Q: What does DFT-PBE give for the (110) Cd1 Mg1 Se2 surface in I-42d (17.0 Å thick) (remark: doubtful: it includes the strain energy of another functional's geometry)?
A: The surface energy is 0.4 J/m².